DFT results

tetragonal Li2SrGeSe4 (#121) by HSE => cell volume per atom 24 Å^3/atom
hexagonal TaNi7 (#187) by r²SCAN => cell length a 5.050 angstrom, c 4.079 angstrom, crystal density 10.91 g cm⁻³, mean nearest-neighbour distance 2.476 angstrom